Simulation summary

Task: estimate the scalar-relativistic r²SCAN result for an isolated system of one neutral copper atom and one neutral germanium atom (most stable electronic state found within the spin-unrestricted approach).
Answer: total spin squared ⟨S²⟩ at an interatomic distance of 2 Å 0.76

Task: estimate the HSE06 on r²SCAN geometries result for an O atom (bonded to 2 In, 1 Ga and 1 Zn; 2.82 Å from the defect) at an O vacancy holding one H (charge +1; as H on metal; the missing O was bonded to 1 In, 1 Ga and 2 Zn; nearest metals Zn at 2.0 Å, Zn at 2.0 Å, In at 2.5 Å, Ga at 2.9 Å and Ga at 3.2 Å) in amorphous In-Ga-Zn-O (In:Ga:Zn = 3:1:2) (remark: such values missed their lab check; a learned potential made the glass; the sign means little, as η is near 1).
Answer: ¹⁷O quadrupolar coupling constant C_Q 3.53 MHz

Task: estimate the scalar-relativistic r²SCAN result for an isolated pair of neutral Ca and Xe atoms (lowest electronic state found, the interaction energy over the bare nuclei's repulsion) (remark: not checked against measurements).
Answer: screening function φ(3.25 Å) 5.82e-05, screening function φ(3.5 Å) 3.89e-05, screening function φ(3.75 Å) 2.57e-05, screening function φ(4 Å) 1.61e-05 and screening function φ(4.4 Å) 5.87e-06

Task: estimate the r²SCAN-D4//ωB97X-D3(BJ) result for the gas-phase ion-pair formation e⁻ + toluene → CH2Ph⁺ + H⁻ + e⁻ (remark: not checked against measurements).
Answer: thermodynamic threshold (T = 0 K) 10.25 eV

Task: estimate the ωB97M-V/C-PCM//B3LYP-D4 result for OH⁻ attack on a Ga(OH)2(H2O)-AsH2 cluster representing GaAs with Ga–As bond rupture in aqueous medium (reactants plus 6 explicit H2O, etchant conc. 1 M, hydrolysis route) (remark: this method missed its lab check; rough, as its top isn't a saddle; the metal has fewer neighbors than in many solids, so may react far more easily than its film; the metal may hold too few waters; ωB97M-V's barriers on metals are below measured ones).
Answer: ΔG‡(25 °C, largest rise from reactants or any earlier minimum) 78.3 kJ/mol and log10 of the Eyring rate constant per bond (s⁻¹) at 25 °C and 1 M etchant -0.9

Q: What does r²SCAN on r²SCAN+rVV10 geometries give for reacted AlCl3 (split into AlCl2 (on Al and F) and Cl (on Al)) on AlN(0001) with 75% F coverage relative to the top-layer Al sites (surface coverage 1.00 nm⁻²) (remark: the slab has an unscreened polarization field; other products may be lower)?
A: The adsorbate-induced vacuum level shift relative to the adsorbate-free surface is 0.74 eV.

Q: What does r²SCAN+rVV10 give for the reaction C=C + H2O → C(OH)-CH of one molecule with one C=C bond in a-C:H (36 at.% H, C96H54) (at one 1.35 Å bond picked for a low transition state, with the attacked C bonded to 3 C, and the double bond's other C to 3 C at angles of 109° and 115° to the bond, in the product) (remark: the glass is a bond-switching model)?
A: The distance from the attacked C to the double bond's other C is 1.55 Å, the r(C_attacked–O_molecule) is 1.48 Å, the distance of the transferred hydrogen atom from the molecule's oxygen atom is 2.05 Å and the distance from the double bond's other C to the transferred H is 1.10 Å.

Task: estimate the ωB97M-V//ωB97X-D3(BJ) result for gaseous CuCl(vtms) (name: chloro(vinyltrimethylsilane)copper).
Answer: E(cation, rearranged minimum) − E(cation, neutral geometry) -0.44 eV and energy change of the anion on relaxation from the neutral geometry -0.37 eV

Task: estimate the transition-state theory on HSE06-D3(BJ)//r²SCAN+rVV10 result for the reaction [C4H10O2Si]H* + RuO4 → [C4H10O2Si]ORuO2(OH)* at a full inhibitor layer of butyltrihydroxysilane (bound by Si(nBu)(OH)3 + H* → SiC4H11O2* + H2O; 2.8 per nm²), less one molecule per cell, on amorphous SiO2 film surface with an areal OH density of 4.1/nm² (10 Pa gas pressure, 1.45 nm² cell) (remark: not checked against measurements; an unconfirmed saddle; its electronic state is in doubt; one patch of a glass that a learned potential made; the slab has a lower form; with estimated vibrations).
Answer: activation energy for reaction out of the adsorbed state from the Arrhenius equation at 250 °C 0.96 eV, log k (base 10, k in s⁻¹) for the surface reaction from the adsorbed state at 250 °C 2.4, log10 of the reverse rate constant in s⁻¹ at 250 °C -12.1 and log10 of the reactive sticking coefficient at 250 °C -7.7

Q: What does r2SCAN give for YRu2Si2 (space group I4/mmm, No. 139) (crystal structure from r2SCAN)?
A: The specific Sharvin conductance, (001) plane is 0.668 ×10¹⁵ S/m², the specific Sharvin conductance, (100) plane is 0.509 ×10¹⁵ S/m², the specific Sharvin conductance, (110) plane is 0.485 ×10¹⁵ S/m², the specific Sharvin conductance, (101) plane is 0.540 ×10¹⁵ S/m² and the specific Sharvin conductance, (111) plane is 0.491 ×10¹⁵ S/m².

Q: What does r²SCAN ΔSCF give for non-crystalline In-Zn oxide of metal composition In:Zn = 1:3 (defect-free, melt-quenched sample 1) (remark: such values missed their lab check; a learned potential made the glass)?
A: The shift of the mean ΔBE (O 1s − In 3d) from its value in crystalline In2O3 is 0.01 eV and the shift of the mean ΔBE (O 1s − Zn 2p) from its value in crystalline ZnO is -0.57 eV.

Q: What does DD-PBE0 give for amorphous oxide of indium and tungsten, metal atomic ratio 14:1 (remark: a learned potential made the glass; not checked against measurements; larger cells give narrower gaps)?
A: The calculated Eg (incl. band tails) is 2.80 eV.

Q: What does HSE06 ΔSCF on r²SCAN+rVV10 geometries give for the clean (-111) face of HfO2 in the monoclinic phase (remark: its lab check passed, but had no case like this)?
A: The binding energy Eb of the 1s level of interior oxygen approximately 4 Å deep (with respect to the vacuum level, aligned to one measured peak) is 535.48 eV.

Task: estimate the a collision-limit estimate on ωB97M-V//PBE0-D3(BJ) result for the gas-phase reaction Ga(acac) → Ga + acac (acac: acetylacetonato) (remark: not checked against measurements).
Answer: log10 of the upper limit to the high-pressure-limit rate constant (s⁻¹) at 200 °C -28.5, log10 of the upper limit to the high-pressure-limit rate constant (s⁻¹) at 300 °C -20.5 and log10 of the upper limit to the high-pressure-limit rate constant (s⁻¹) at 400 °C -14.9

Q: What does rev-vdW-DF2 give for the (102) face of NiSi (space group Pnma, No. 62) (outer planes as cut: Si/Si/Ni/Si at depths of 0.0/0.1/0.3/0.4 Å, axes: 5.2 × 3.4 × 5.6 Å) (remark: not checked against measurements)?
A: The WF is 4.86 eV.
When NiSi (Pnma) is measured, the work function is 4.82 eV.

Task: estimate the transition-state theory on optB88-vdW//r²SCAN+rVV10 result for the reaction MoOCl4 → MoOCl3* + Cl* at a full inhibitor layer of acetylacetone (enol) (bound by Hacac → C5H7O2* + ½ H2; 2.7 per nm²), less one molecule per cell, on clean W(110) surface (10 Pa gas pressure, 1.48 nm² cell) (remark: not checked against measurements; other bonds change too; the product can fall back, so it assumes a further step that takes 1 s; with estimated vibrations).
Answer: log10 of the net turnover frequency in s⁻¹ at 250 °C, neglecting competing reactions 0.6, log10 of the net turnover frequency in s⁻¹ at 400 °C, neglecting competing reactions 0.5 and log10 of the net turnover frequency in s⁻¹ at 550 °C, neglecting competing reactions 0.4

Task: estimate the ωB97M-V//ωB97X-D3(BJ) result for the gas-phase dissociation SnCl3Br⁺ → SnCl3⁺ + Br (remark: not checked against measurements).
Answer: energy change on dissociation at 0 K 0.82 eV

Task: estimate the r²SCAN-D4//ωB97X-D3(BJ) result for the gas-phase ion-pair formation e⁻ + AlMe2(SH) → AlMe(SH)⁺ + CH3⁻ + e⁻ (remark: not checked against measurements).
Answer: thermodynamic threshold (T = 0 K) 10.17 eV

Task: estimate the r²SCAN ΔSCF on r²SCAN+rVV10 geometries result for a Cl atom (bonded to Si of the surface) of reacted TaCl5 (split into Cl4Ta (on Si) and Cl (on Si)) on bare Si(100) slab with p(2×2) dimer buckling (surface coverage 0.85 nm⁻²) (remark: its lab check passed, but had no case like this; other products may be lower).
Answer: Cl 2p3/2 XPS peak position on a binding-energy scale zeroed at the adsorbate-free surface's vacuum level and calibrated with one measured line 203.98 eV

Q: What does r²SCAN+rVV10//rev-vdW-DF2 give for CH3CH2CH2N(CH3)CH3 on Al-terminated θ-CuAl2(001) (remark: the same calculation in rev-vdW-DF2 missed its lab check on binding energies)?
A: The G_ads (harmonic), 10 Pa, 200 °C is 0.27 eV, the G_ads (harmonic), 10 Pa, 300 °C is 0.54 eV and the G_ads (harmonic), 10 Pa, 400 °C is 0.81 eV.

Task: estimate the r2SCAN result for interstitial hydrogen in low-density amorphous InGaZnO4 (5.53 g/cm³) (H bound to a pair of Zn atoms at distances of 1.75 and 1.82 Å, q = 0, no O closer to H than the one at 2.48 Å) (remark: a learned potential made the glass).
Answer: Bader atomic charge of H -0.25 e

Q: What does B2GP-PLYP-D3(BJ)//ωB97X-D3(BJ) give for the gas-phase reaction e + SCl → S⁺ + Cl + 2e (remark: not checked against measurements)?
A: The thermodynamic threshold (T = 0 K) is 13.05 eV.

Q: What does PBEsol give for La3Pd4 (space group R-3, No. 148) (crystal structure from r2SCAN)?
A: The average Fermi velocity is 3.21 ×10⁵ m/s.

Task: estimate the transition-state theory on PBEsol result for a single Ru adatom at an A step (with a square microfacet), with Al in every third site of its edge, of Ru(0001) (remark: the same calculation in r2SCAN+rVV10 missed its lab check on barriers; the added element's arrangement is assumed).
Answer: interlayer mass-transport rate per path, hopping mechanism, downward, at 25 °C 2.2e-06 s⁻¹, interlayer mass-transport rate per path, hopping mechanism, downward, at 100 °C 0.0095 s⁻¹, interlayer mass-transport rate per path, hopping mechanism, downward, at 250 °C 130 s⁻¹ and interlayer mass-transport rate per path, hopping mechanism, downward, at 400 °C 25000 s⁻¹